Relaxed structures from a DFT study of (2,4-dimethylpentadienyl)(ethylcyclopentadienyl)ruthenium adsorbed on diamond(100)-(2×1), with one H on each dimer atom

They can include metastable forms and reference structures, such as a clean host or a free molecule. Learned potentials proposed many of the starting structures, and made any amorphous part.

A slab (C142H52Ru), relaxed in r2SCAN+rVV10 with the first 64 atoms held:
195
Lattice="10.0616 0 0 0 10.0616 0 0 0 32" pbc="T T F"
H 0 0.053 5.001
H 2.515 0.054 5
H 5.031 0.055 5
H 7.546 0.054 5
H 0 2.539 5.028
H 2.516 2.54 5.028
H 5.031 2.541 5.029
H 7.546 2.54 5.028
H 0 5.085 5
H 2.516 5.085 5
H 5.031 5.085 5.001
H 7.546 5.085 5
H 0 7.57 5.028
H 2.517 7.57 5.029
H 5.031 7.57 5.028
H 7.545 7.57 5.029
C 0 0.473 6.012
C 2.515 0.473 6.011
C 5.031 0.474 6.012
C 7.546 0.473 6.011
C 0 2.096 6.029
C 2.515 2.097 6.029
C 5.031 2.097 6.03
C 7.546 2.097 6.029
C 0 5.504 6.012
C 2.515 5.504 6.012
C 5.031 5.504 6.012
C 7.546 5.504 6.012
C 0 7.127 6.03
C 2.516 7.127 6.03
C 5.031 7.127 6.029
C 7.546 7.127 6.03
C 1.258 0.11 6.818
C 3.773 0.11 6.818
C 6.288 0.11 6.818
C 8.804 0.11 6.818
C 1.258 2.446 6.843
C 3.773 2.446 6.844
C 6.289 2.446 6.844
C 8.804 2.446 6.843
C 1.258 5.141 6.818
C 3.773 5.141 6.819
C 6.288 5.141 6.819
C 8.804 5.141 6.818
C 1.258 7.477 6.843
C 3.774 7.477 6.843
C 6.288 7.477 6.843
C 8.804 7.477 6.843
C 1.258 3.808 7.638
C 3.773 3.808 7.638
C 6.289 3.808 7.638
C 8.804 3.808 7.638
C 1.258 8.839 7.638
C 3.773 8.839 7.638
C 6.288 8.839 7.638
C 8.804 8.839 7.638
C 1.258 1.258 7.823
C 3.773 1.258 7.823
C 6.288 1.258 7.823
C 8.804 1.258 7.823
C 1.258 6.289 7.823
C 3.773 6.289 7.824
C 6.288 6.289 7.824
C 8.804 6.289 7.823
C 0 3.809 8.563
C 2.516 3.809 8.563
C 5.031 3.808 8.563
C 7.546 3.809 8.563
C 0 8.839 8.563
C 2.516 8.839 8.563
C 5.031 8.839 8.564
C 7.546 8.839 8.563
C 0 1.261 8.675
C 2.515 1.261 8.675
C 5.03 1.261 8.675
C 7.546 1.261 8.675
C 0 6.292 8.675
C 2.516 6.292 8.675
C 5.03 6.292 8.675
C 7.546 6.292 8.675
C 0 2.556 9.456
C 2.515 2.556 9.457
C 5.03 2.555 9.457
C 7.546 2.555 9.456
C 0 7.587 9.456
C 2.516 7.587 9.457
C 5.031 7.587 9.457
C 7.546 7.587 9.457
C 0 0.009 9.569
C 2.515 0.009 9.569
C 5.031 0.008 9.569
C 7.546 0.008 9.569
C 0 5.039 9.568
C 2.515 5.039 9.569
C 5.031 5.039 9.569
C 7.546 5.039 9.568
C 1.258 2.559 10.308
C 3.773 2.558 10.309
C 6.288 2.558 10.307
C 8.804 2.558 10.306
C 1.258 7.589 10.308
C 3.773 7.589 10.309
C 6.289 7.589 10.309
C 8.804 7.589 10.308
C 1.258 0.009 10.494
C 3.773 0.009 10.495
C 6.289 0.009 10.494
C 8.804 0.009 10.494
C 1.258 5.04 10.494
C 3.773 5.04 10.495
C 6.288 5.04 10.494
C 8.804 5.04 10.493
C 1.257 1.372 11.29
C 3.773 1.371 11.29
C 6.289 1.371 11.289
C 8.804 1.372 11.288
C 1.257 3.708 11.313
C 3.773 3.707 11.314
C 6.289 3.706 11.311
C 8.804 3.707 11.31
C 1.258 6.402 11.288
C 3.773 6.401 11.29
C 6.289 6.401 11.289
C 8.805 6.402 11.289
C 1.258 8.738 11.312
C 3.773 8.738 11.314
C 6.289 8.738 11.313
C 8.804 8.738 11.313
C -0.001 1.724 12.103
C 2.515 1.722 12.104
C 5.031 1.722 12.102
C 7.547 1.723 12.101
C 2.514 3.345 12.12
C 5.031 3.345 12.12
C 7.546 3.345 12.116
C 10.06 3.346 12.118
C 0.001 6.751 12.102
C 2.515 6.752 12.103
C 5.031 6.752 12.103
C 7.547 6.752 12.102
C 0.001 8.375 12.118
C 2.515 8.375 12.12
C 5.031 8.375 12.12
C 7.547 8.375 12.12
H 2.514 1.281 13.106
H 5.029 1.278 13.104
H 7.554 1.28 13.103
H 10.057 1.285 13.107
H 2.514 3.766 13.132
H 5.032 3.765 13.131
H 7.551 3.768 13.123
H 10.054 3.771 13.126
H 0.005 6.303 13.101
H 2.511 6.31 13.106
H 5.032 6.31 13.106
H 7.549 6.307 13.103
H 0.005 8.801 13.127
H 2.514 8.794 13.132
H 5.032 8.795 13.132
H 7.545 8.796 13.131
H 9.076 7.62 14.808
H 6.447 2.313 14.863
H 0.099 2.751 15.248
H 0.919 4.399 15.233
H 7.146 5.274 15.427
C 8.119 4.793 15.493
C 8.105 3.381 15.701
C 9.237 5.664 15.672
C 6.765 2.71 15.833
C 8.961 7.14 15.785
C 9.317 2.656 15.919
C 0.49 5.147 15.885
H 7.95 7.343 16.143
H 5.992 3.398 16.182
H 1.217 5.879 16.23
H 9.183 1.643 16.295
H 6.824 1.869 16.525
H 9.674 7.61 16.465
Ru 9.182 4.286 17.331
H 6.104 5.734 17.529
H 4.715 5.639 18.624
C 5.804 5.674 18.577
H 6.013 3.536 18.783
H 8.305 2.187 19.142
C 8.698 3.194 19.149
H 6.127 6.593 19.068
H 0.867 2.877 19.196
C 0.027 3.553 19.168
C 6.416 4.445 19.238
C 7.91 4.388 19.171
C 0.086 4.978 19.19
C 8.821 5.489 19.195
H 0.989 5.57 19.184
H 8.552 6.534 19.198
H 6.113 4.414 20.292
